DFT results

At the r²SCAN level, the Ni2CuAl4(10-11) surface in R-3m, no. 166 (10.4 Å film) shows a density of states within about 0.2 eV of the Fermi level of 0.447 states/eV per atom.

At the LDA level, a (10-10) thin film of HfNbCSn (about 8 Å thick) shows a density of states within about 0.2 eV of the Fermi level of 0.731 states/eV per atom.

According to r²SCAN, a (100) thin film of NiAu2In (about 8 Å thick ({110} on the underlying tetragonal axes)) (remark: doubtful) has a density of states within about 0.2 eV of the Fermi level of 0.510 states/eV per atom.

At the PBEsol level, the WTi2O6(10-10) surface in P-31m, no. 162 (8.6 Å film) shows a density of states within about 0.2 eV of the Fermi level of 0.563 states/eV per atom, a spin polarisation near the Fermi level of 22.72 % and a largest spin moment on one atom of 0.435 μB.

According to HSE06, the Sr2PdGa3(11-20) surface in P-6m2, no. 187 (6.5 Å film) (remark: doubtful) has a density of states within about 0.2 eV of the Fermi level of 0.405 states/eV per atom.

According to PBEsol, the (001) surface of Ag8Al3 in C2/m (10.1 Å film) has a density of states within about 0.2 eV of the Fermi level of 0.297 states/eV per atom.

According to HSEsol, the (001) surface of In2Cu2Sn in C2/c (8.6 Å film) has a density of states within about 0.2 eV of the Fermi level of 0.355 states/eV per atom.

According to HSE06, the CaCuP2(001) surface in Cmcm, no. 63 (12.8 Å film) (remark: doubtful: the cells may differ in a second way, such as a distortion that only some of them made, so their differences needn't come from the stated change) has a density of states within about 0.2 eV of the Fermi level of 0.126 states/eV per atom.

According to r²SCAN, the VRh(100) surface in Cmmm, no. 65 (8.6 Å film) has a density of states within about 0.2 eV of the Fermi level of 1.061 states/eV per atom.

According to vdW-DF2, Sc5Co in C2/m, no. 12 has a density of states within about 0.2 eV of the Fermi level of 1.385 states/eV per atom.

At the PBEsol level, Pb2CdSnTe4 in P4mm, no. 99 shows a density of states within about 0.2 eV of the Fermi level of 0.120 states/eV per atom.

At the HISS level, BaInTeO6 in P312, no. 149 shows a density of states within about 0.2 eV of the Fermi level of 0.847 states/eV per atom.

At the rev-vdW-DF2 level, the TaV2N(010) surface in C2/m, no. 12 (8.7 Å film) shows a density of states within about 0.2 eV of the Fermi level of 0.840 states/eV per atom.

At the LDA level, the Sc2SbTe(11-20) surface in P63/mmc, no. 194 (10.2 Å film) shows a density of states within about 0.2 eV of the Fermi level of 0.585 states/eV per atom.

According to HSE06, the FePt3Cu2(010) surface in Cmmm, no. 65 (5.8 Å film) has a density of states within about 0.2 eV of the Fermi level of 0.304 states/eV per atom, a spin polarisation near the Fermi level of -25.11 % and a largest spin moment on one atom of 3.845 μB.

At the optPBE-vdW level, the BaZn2Bi2(10-11) surface in P-3m1, no. 164 (10.8 Å film) shows a density of states within about 0.2 eV of the Fermi level of 0.048 states/eV per atom.